Simulation summary

## Mo5 Ta1 V4 (No. 123), (101)-oriented surface, thickness t = 9.0 Å
r²SCAN results
density of states within about 0.2 eV of the Fermi level: 0.858 states/eV per atom

## CaCu4Zn2, (101) film, about 8 Å thick (on the ordered crystal's own axes), with Au for the outermost Cu
HSE results
remark: doubtful
density of states within about 0.2 eV of the Fermi level: 0.294 states/eV per atom

## Co1 Ni5 Pt1 (No. 160)
LDA results
density of states within about 0.2 eV of the Fermi level: 1.511 states/eV per atom
spin polarisation near the Fermi level: -73.83 %
largest spin moment on one atom: 1.613 μB

## Co2 Pd1 Si2 (No. 127), (100)-oriented surface, thickness t = 13.2 Å
r²SCAN-L results
density of states within about 0.2 eV of the Fermi level: 0.658 states/eV per atom

## double perovskite Ca$_2$FeReO$_6$, (010)-oriented surface, thickness t = 8.3 Å
LDA results
remark: doubtful
density of states within about 0.2 eV of the Fermi level: 0.331 states/eV per atom
spin polarisation near the Fermi level: -68.43 %
largest spin moment on one atom: 3.318 μB

## Au2 Ga1 Sr1 Zn1 (No. 119)
HSE results
density of states within about 0.2 eV of the Fermi level: 0.404 states/eV per atom

## ScAu2Zn (Fm-3m)
r²SCAN results
density of states within about 0.2 eV of the Fermi level: 0.466 states/eV per atom
mean Fermi velocity: 7.712 10⁵ m/s

## Cr1 Mo1 V2 (No. 225), (110)-oriented surface, thickness t = 12.6 Å
r²SCAN+rVV10 results
density of states within about 0.2 eV of the Fermi level: 0.979 states/eV per atom

## Ag3 In3 Mg1, (0001)-oriented film, ≈11-Å-thick layer, indices in the ordered crystal's lattice basis
r²SCAN results
remark: doubtful
density of states within about 0.2 eV of the Fermi level: 0.337 states/eV per atom

## Ag3 In1 Mg2 (No. 164), (10$\bar{1}$0)-oriented surface, thickness t = 12.2 Å
HSE results
density of states within about 0.2 eV of the Fermi level: 0.249 states/eV per atom

## RhCo2Pt (I-4m2), (100) surface, 3.7 Å film
r²SCAN results
density of states within about 0.2 eV of the Fermi level: 0.708 states/eV per atom
spin polarisation near the Fermi level: -49.27 %
largest spin moment on one atom: 2.218 μB

## Co2 La3 N3 Si2 (No. 139), (100)-oriented surface, thickness t = 7.5 Å
HSE results
density of states within about 0.2 eV of the Fermi level: 0.222 states/eV per atom

## Co4 Ni1 Pd2 (No. 160), (11$\bar{2}$0)-oriented surface, thickness t = 6.4 Å
LDA results
density of states within about 0.2 eV of the Fermi level: 1.227 states/eV per atom
spin polarisation near the Fermi level: -68.23 %
largest spin moment on one atom: 1.952 μB

## Cu1 Ga1 Ir1 V1 (No. 216), (110)-oriented surface, thickness t = 6.3 Å
GGA-PBEsol results
density of states within about 0.2 eV of the Fermi level: 0.937 states/eV per atom

## B1 In2 Sb3 (No. 119), (100)-oriented surface, thickness t = 8.5 Å
r²SCAN results
density of states within about 0.2 eV of the Fermi level: 0.148 states/eV per atom

## MnFeCoNi (P3m1), (11-20) surface, 6.1 Å film
HSE results
density of states within about 0.2 eV of the Fermi level: 0.274 states/eV per atom
spin polarisation near the Fermi level: -10.04 %
largest spin moment on one atom: 4.226 μB

## Fe2 La2 N1 P2 (No. 12), (110)-oriented surface, thickness t = 10.4 Å
r²SCAN+rVV10 results
density of states within about 0.2 eV of the Fermi level: 0.664 states/eV per atom

## Ga4 La1 Ti2 (No. 139), (100)-oriented surface, thickness t = 3.4 Å
GGA-PBEsol results
density of states within about 0.2 eV of the Fermi level: 1.588 states/eV per atom

## SrLaO4 (Cm)
BLYP results
density of states within about 0.2 eV of the Fermi level: 1.191 states/eV per atom

## Ba1 Ca6 (No. 148), (10$\bar{1}$0)-oriented surface, thickness t = 14.2 Å
GGA-PBEsol results
density of states within about 0.2 eV of the Fermi level: 1.437 states/eV per atom

## Ni1 Rh8 (No. 139)
r²SCAN results
density of states within about 0.2 eV of the Fermi level: 1.513 states/eV per atom

## Al3 La1 Sc2, (110)-oriented film, around 12 Å in thickness, indices relative to the ordered structure's axes, outermost Al exchanged for Ga
HSE results
density of states within about 0.2 eV of the Fermi level: 0.334 states/eV per atom

## Al2 Ca1 Pt1 (No. 160), (11$\bar{2}$0)-oriented surface, thickness t = 8.6 Å
GGA-PBEsol results
density of states within about 0.2 eV of the Fermi level: 0.475 states/eV per atom

## Ir2ZnGa (P4/mmm), (110) surface, 10.6 Å film
HISS results
remark: doubtful
density of states within about 0.2 eV of the Fermi level: 0.263 states/eV per atom

## Ir1 Ru2 Si3 (No. 123), (110)-oriented surface, thickness t = 8.3 Å
GGA-PBEsol results
remark: doubtful
density of states within about 0.2 eV of the Fermi level: 0.269 states/eV per atom

## Ni1 Pt1 Zn3 (No. 15), (001)-oriented surface, thickness t = 4.3 Å
SG4 results
remark: doubtful
density of states within about 0.2 eV of the Fermi level: 0.498 states/eV per atom

## In5 Sn1 (No. 155), (10$\bar{1}$0)-oriented surface, thickness t = 8.2 Å
HSEsol results
remark: doubtful
density of states within about 0.2 eV of the Fermi level: 0.400 states/eV per atom

## In3 Ti2 (No. 83)
LDA results
density of states within about 0.2 eV of the Fermi level: 0.667 states/eV per atom

## As1 Co2 P1 Sr1 (No. 107), (100)-oriented surface, thickness t = 3.8 Å
GGA-PBEsol results
density of states within about 0.2 eV of the Fermi level: 0.948 states/eV per atom
largest spin moment on one atom: 0.756 μB

## ZrPdSi (P-62m), (10-10) surface, 22.8 Å film
r²SCAN results
density of states within about 0.2 eV of the Fermi level: 0.465 states/eV per atom

## Ag1 Sb5 Sn4 (No. 139), (001)-oriented surface, thickness t = 15.0 Å
HSE results
density of states within about 0.2 eV of the Fermi level: 0.364 states/eV per atom

## Co3 Hf2 Sc2 (No. 166)
WC results
density of states within about 0.2 eV of the Fermi level: 0.573 states/eV per atom